First-principles data

CaSeO3 (calcium selenite) [Pnma] by DFT (r2SCAN) → calculated density 3.85 g/cm^3, E_compound − E_competing phases 22 meV/atom, atomisation energy per atom 4.64 eV/atom
K2MgTe2 [Ibam] by r2SCAN+rVV10 → calculated density 3.22 g/cm^3, E_compound − E_competing phases -24 meV/atom, atomisation energy per atom 2.97 eV/atom
Na5Nd4Ge4O16F [I-4] by r2SCAN+rVV10 → calculated density 5.12 g/cm^3, E_compound − E_competing phases -5 meV/atom
HgGa4As4S [I-4] by r2SCAN+rVV10 → calculated density 5.85 g/cm^3, E_compound − E_competing phases 64 meV/atom, atomisation energy per atom 3.18 eV/atom
Mn4RuGe [Cmmm] by DFT (r2SCAN) → calculated density 7.68 g/cm^3, E_compound − E_competing phases 54 meV/atom, atomisation energy per atom 3.98 eV/atom, DOS(EF) 0.60 per eV per atom
BaCd4Ge2 [P42/mnm] by DFT (r2SCAN) → calculated density 7.12 g/cm^3, E_compound − E_competing phases 72 meV/atom, atomisation energy per atom 2.25 eV/atom, DOS(EF) 0.35 per eV per atom
ThSbTe [P4/nmm] by optB86b-vdW → calculated density 8.98 g/cm^3, E_compound − E_competing phases -52 meV/atom, DOS(EF) 0.50 per eV per atom
GdNi [Cmcm] by DFT (r2SCAN) → calculated density 8.81 g/cm^3, E_compound − E_competing phases -26 meV/atom, atomisation energy per atom 4.65 eV/atom, DOS(EF) 0.69 per eV per atom [experiment: density = 8705 kg/m³, or 8.705 g/cm³ (CrB type, polycrystal)]
Y4Mg3Zn [P4/mmm] by DFT (r2SCAN) → calculated density 3.88 g/cm^3, E_compound − E_competing phases 5 meV/atom, atomisation energy per atom 3.06 eV/atom, DOS(EF) 0.83 per eV per atom
CaO2 (calcium peroxide) [Pa-3] by DFT (r2SCAN) → calculated density 3.02 g/cm^3, atomisation energy per atom 4.68 eV/atom [experiment: CaO2 (I4/mmm): density = 3.23 g/cm³]
BaCu [P63/mmc] by r2SCAN+rVV10 → calculated density 4.79 g/cm^3, E_compound − E_competing phases -14 meV/atom, atomisation energy per atom 3.20 eV/atom, DOS(EF) 0.51 per eV per atom
AcAlO3 [Pm-3m] by DFT (r2SCAN) → calculated density 8.71 g/cm^3, E_compound − E_competing phases -111 meV/atom, atomisation energy per atom 6.72 eV/atom
Zn2Sn2As3N [C2] by DFT (r2SCAN) → calculated density 5.81 g/cm^3, E_compound − E_competing phases 91 meV/atom, atomisation energy per atom 2.96 eV/atom
La3MgBi5 [P63/mcm] by r2SCAN+rVV10 → calculated density 9.05 g/cm^3, E_compound − E_competing phases 47 meV/atom, atomisation energy per atom 3.91 eV/atom, DOS(EF) 0.57 per eV per atom
TiTa2O6 [P-1], ISPIN = 1 by DFT (r2SCAN) → calculated density 8.21 g/cm^3, atomisation energy per atom 7.22 eV/atom, DOS(EF) 0.234 per eV per atom
ZnAlPS [R3m] by DFT (r2SCAN) → calculated density 3.22 g/cm^3, E_compound − E_competing phases -10 meV/atom, atomisation energy per atom 3.72 eV/atom
La3BiSe6 [Cmc21] by DFT (r2SCAN) → calculated density 5.87 g/cm^3, E_compound − E_competing phases 42 meV/atom, atomisation energy per atom 4.75 eV/atom
Bi2TeS2 [R3m] by r2SCAN+rVV10 → calculated density 7.03 g/cm^3, E_compound − E_competing phases 21 meV/atom, atomisation energy per atom 3.13 eV/atom
Ni34Zr3O40 [I4/mmm] by r2SCAN+U → calculated density 6.46 g/cm^3, E_compound − E_competing phases 87 meV/atom
Rb2PbCl6 [Fm-3m] by DFT (r2SCAN) → calculated density 3.60 g/cm^3, E_compound − E_competing phases -46 meV/atom, atomisation energy per atom 2.91 eV/atom
La3YSc4O12 [Pm] by DFT (r2SCAN) → calculated density 5.57 g/cm^3, E_compound − E_competing phases 13 meV/atom, atomisation energy per atom 7.13 eV/atom
Sr2GaTaO6 (strontium gallium tantalate) [P4/mcc] by DFT (r2SCAN) → calculated density 7.02 g/cm^3, E_compound − E_competing phases 33 meV/atom, atomisation energy per atom 6.16 eV/atom
ordered Ba0.8Sr0.2O [R-3m] by DFT (r2SCAN) → calculated density 5.83 g/cm^3, E_compound − E_competing phases 15 meV/atom, atomisation energy per atom 5.20 eV/atom
VW2B4 [Immm] by DFT (r2SCAN) → calculated density 11.79 g/cm^3, E_compound − E_competing phases 33 meV/atom, atomisation energy per atom 6.99 eV/atom, DOS(EF) 0.30 per eV per atom